Computed values

Al(CH3)Br2* dissociation to Al(CH3)Br* + Br* at the (111) surface of molybdenum; r2SCAN+rVV10//rev-vdW-DF2 (remark: this method puts whole depositions too far uphill); Δ_rE for separately adsorbed species: -0.38 eV
conversion of acac* and O* into CH3C(O)CHC(CH2)O* and OH* over Cu(111), acac: acetylacetonate; optB88-vdW//rev-vdW-DF2 (remark: not checked against measurements); Δ_rE for separately adsorbed species: -0.01 eV
CFO* dissociation to CF* + O* at the (211) surface of rhodium; r2SCAN+rVV10//rev-vdW-DF2 (remark: not checked against measurements; the slab's lower magnetic state isn't used); Δ_rE for separately adsorbed species: -0.10 eV
dissociation of adsorbed CO into adsorbed C and O atoms on the Co/Si-terminated CoSi(100) surface; optB88-vdW//rev-vdW-DF2 (remark: not checked against measurements; the surface itself rearranges); Δ_rE for separately adsorbed species: 1.36 eV
reaction of adsorbed H2 with adsorbed O to form adsorbed OH and adsorbed H on ruthenium (0001); rev-vdW-DF2 (remark: not checked against measurements); Δ_rE for separately adsorbed species: 0.02 eV
the reaction WF6* + B* → WF5* + BF* on W(110); r2SCAN+rVV10//rev-vdW-DF2 (remark: this method puts whole depositions too far uphill; an adsorbed state has a lower form, perhaps behind a barrier); Δ_rE for separately adsorbed species: -2.42 eV
Si(100)(2×1)-Cl, one Cl atop each dimer atom, etch step (*Ge)2(*SiCl)SiCl → the surface without it + SiCl2(g) (SiCl2 leaving, with its neighbour's Cl; Ge in place of two of the site's Si neighbours), 1.18 nm² cell; RPBE//r2SCAN+rVV10 (remark: r2SCAN+rVV10 missed its lab check on desorption; for the first to leave a perfect terrace); overall reaction energy to the desorbed products: 3.54 eV; E_des(product): -0.41 eV
amorphous SiO2 with 4.1×10¹⁴ OH/cm², reaction O-H* + O-SiH3* → (O)2SiH2* + H2 (later ligand exchange; following O-H* + SiH3(NiPr2) → O-SiH3* + HNiPr2; the grafted Si is bonded to one O of the surface), 1.45 nm² cell; RPBE//r2SCAN+rVV10 (remark: not checked against measurements; one patch of a glass that a learned potential made); reaction energy with products at infinite separation: -0.57 eV; energy of reaction to the adsorbed products (desorption not included): -0.56 eV; energy required to desorb the gaseous product: -0.01 eV
reaction SiF* + H* → HF* + Si* on Si-terminated C54-TiSi2(111); optB88-vdW//rev-vdW-DF2 (remark: not checked against measurements; the surface itself rearranges); Δ_rE for separately adsorbed species: 1.27 eV
SiClCH3(ads) → CH3(ads) + SiCl(ads) on ZrSi2(021) (Si termination, axis order c < a < b); rev-vdW-DF2 (remark: not checked against measurements); Δ_rE for separately adsorbed species: -0.55 eV
amorphous Si3N4 with 4.3 NH2 and 4.3 NH per 100 Å² of surface, reaction N-H* + PCl3 → N-PCl2* + HCl, 1.16 nm² cell; r2SCAN+rVV10 (remark: not checked against measurements; its edge-sharing tetrahedra may be unusually reactive; one patch of a glass that a learned potential made; the slab has a lower form); overall reaction energy, separated reactants to separated products: -0.70 eV
*CH2CHCH + *O → *CH2CHC + *OH on Ir(111); rev-vdW-DF2 (remark: not checked against measurements); Δ_rE for separately adsorbed species: 0.06 eV
Si(001)-(2×1)-H surface, reaction H* + H* → H2(g) (recombinative desorption) at the two atoms of one dimer (Si-H and C-H), 2.36 nm² cell; ωB97M-V//r2SCAN+rVV10 with a CCSD(T) cluster correction (remark: not checked against measurements); reaction energy with products at infinite separation: 2.29 eV; energy of reaction to the adsorbed products (desorption not included): 2.26 eV; energy required to desorb the gaseous product: 0.03 eV
reaction Al(acac)* → Al* + acac* on Al-terminated RuAl(100), acac: acetylacetonate; r2SCAN+rVV10//rev-vdW-DF2 (remark: this method puts whole depositions too far uphill); Δ_rE for separately adsorbed species: 1.17 eV
amorphous Al2O3 with 7.2 OH per 100 Å² of surface, reaction Mo(C6H6)2 → Mo(C6H6)* + C6H6 at a full inhibitor layer of aniline (bound by aniline + OH* → C6H6N* + H2O; 4.5 per nm²), less one molecule per cell,, 1.11 nm² cell; rev-vdW-DF2//r2SCAN+rVV10 (remark: not checked against measurements; a structure isn't fully relaxed; one patch of a glass that a learned potential made; the slab has a lower form); overall reaction energy, separated reactants to separated products: 1.58 eV
dissociation of adsorbed Ir(CH3C(O)CHC(CH2)O) into adsorbed Ir and adsorbed CH3C(O)CHC(CH2)O on Al/Ir-terminated IrAl(110); optB88-vdW//rev-vdW-DF2 (remark: this method puts whole depositions too far uphill); Δ_rE for separately adsorbed species: 0.04 eV
bare NiSi(010) surface, indexed in Pnma with b as the shortest axis, reaction Ru(tmm)(CO)3 → Ru(tmm)(CO)2* + CO* (Ru(tmm)(CO)3 = tricarbonyl(trimethylenemethane)ruthenium) at a full inhibitor layer of aniline (bound by aniline → C6H6N* + H*; 2.7 per nm²), 1.13 nm² cell; r2SCAN+rVV10 (remark: not checked against measurements; the slab has a lower form); ΔE, separated reactants → adsorbed products: 0.13 eV
dissociation of adsorbed CHCCHCC into adsorbed CCCHCC and H on the Al/Ni-terminated NiAl(110) surface; optB88-vdW//rev-vdW-DF2 (remark: not checked against measurements); Δ_rE for separately adsorbed species: 0.33 eV
dissociation of Ti(CH3CH(CH2)CH3)(CH3)Cl2* into Ti(CH3)Cl2* and CH3CH(CH2)CH3* on Al-terminated γ-TiAl(110); r2SCAN+rVV10//rev-vdW-DF2 (remark: this method puts whole depositions too far uphill; the energy of spin polarization is rev-vdW-DF2's; the slab's lower magnetic state isn't used); Δ_rE for separately adsorbed species: 0.41 eV
amorphous HfO2 with 6.7 OH per nm², reaction O-H* + Hf(NEtMe)4 → O-Hf(NEtMe)3* + HNEtMe (Hf(NEtMe)4 = tetrakis(ethylmethylamido)hafnium) at a full inhibitor layer of acetic acid (bound by AcOH + OH* → C2H3O2* + H2O; 6.7 per nm²), less one molecule per cell,, 1.19 nm² cell; optB88-vdW//r2SCAN+rVV10 (remark: not checked against measurements; a surface atom is drawn up, over an unknown barrier; one patch of a glass that a learned potential made); ΔE, separated reactants → adsorbed products: -0.95 eV
reaction MoCl4* + Si* → MoCl3* + SiCl* on Si-terminated hexagonal MoSi2(10-11); rev-vdW-DF2 (remark: this method puts whole depositions too far uphill; the surface itself rearranges); Δ_rE for separately adsorbed species: -0.85 eV
glassy Si2N2O, reaction Si-O + H2O → Si-OH + H-O of one molecule with one Si-O bond, mean over 3 typical bonds; rev-vdW-DF2 on r2SCAN+rVV10 geometries (remark: the same calculation in r2SCAN+rVV10 missed its lab check on reaction energies; a learned potential made the glass; at some sites the attacked bond doesn't fully break); energy of reaction from the separated gas molecule and glass, negative when energetically favored: 1.33 eV
otherwise pristine Si(001)-2×1 surface except for one Ge atom located just underneath the site, reaction BH2* → BH* + H* (decomposition of an adsorbed fragment; the group's H moves to a surface Si atom that is three or more bonds from its site, and its B atom bonds to a surface Si atom that is two bonds from its site) at the two atoms of one dimer (Si-BH2 and Si-H), 2.36 nm² cell; HSE06-D3(BJ)//r2SCAN+rVV10 (remark: not checked against measurements; the path was followed in a higher electronic state; the surface rearranged as it relaxed); reaction energy: -0.46 eV
*SiH3N(CH3)2 → *N(CH3)2 + *SiH3 on the Si-terminated (111) facet of CoSi2; RPBE//rev-vdW-DF2 (remark: not checked against measurements); Δ_rE for separately adsorbed species: -0.52 eV
dissociation of adsorbed AlClI2 into adsorbed AlI2 and Cl on the Al/Rh-terminated RhAl(110) surface; optB88-vdW//rev-vdW-DF2 (remark: this method puts whole depositions too far uphill; a pose with a barely broken bond is lower); Δ_rE for separately adsorbed species: 0.08 eV
amorphous organosilicate dielectric (SiCOH) averaging 0.33 methyl groups per silicon atom (simulated as Si30C10O55H30), reaction Si-O + H2O → Si-OH + H-O of one molecule with one Si-O bond, at one 1.6 Å bond picked as typical, with the attacked Si bonded to 4 O, and the leaving O to 2 Si at an angle of 145° to the bond; PBE0-D3(BJ) on r2SCAN+rVV10 geometries (remark: the same calculation in r2SCAN+rVV10 missed its lab check on reaction energies; the glass is a bond-switching model); energy of reaction from the separated gas molecule and glass, negative when energetically favored: 0.34 eV
glassy AlN, reaction Al-N + H2O → Al-OH + H-N of one molecule with one Al-N bond, at one 2.04 Å bond picked for a low transition state, with the attacked Al bonded to 4 N, and the leaving N to 4 Al at angles of 87°, 114° and 116° to the bond; rev-vdW-DF2 on r2SCAN+rVV10 geometries (remark: the same calculation in r2SCAN+rVV10 missed its lab check on reaction energies; a learned potential made the glass; other bonds change too; the search is unsure in glasses with a metal); energy of reaction from the separated gas molecule and glass, negative when energetically favored: -0.76 eV
decomposition CH3CHCH2* → CH2CHCH2* + H* over Ni-terminated δ-Ni2Si(100), indexed with b < a < c; optB88-vdW//rev-vdW-DF2 (remark: not checked against measurements); Δ_rE for separately adsorbed species: 0.30 eV
*MoO(NH2)Cl + *H → *MoO(NH2) + *HCl over Mo/N-terminated β-phase Mo2N(001); r2SCAN+rVV10//rev-vdW-DF2 (remark: this method puts whole depositions too far uphill); Δ_rE for separately adsorbed species: 1.91 eV
the reaction AlHF2* → AlHF* + F* on Al-terminated Al3Ti(110); r2SCAN+rVV10//rev-vdW-DF2 (remark: this method puts whole depositions too far uphill); Δ_rE for separately adsorbed species: 0.52 eV
dissociation of adsorbed CoH(PF2)(PF3) into adsorbed Co(PF2)(PF3) and H on the Al/Co-terminated CoAl(110) surface; optB88-vdW//rev-vdW-DF2 (remark: this method puts whole depositions too far uphill); Δ_rE for separately adsorbed species: 0.01 eV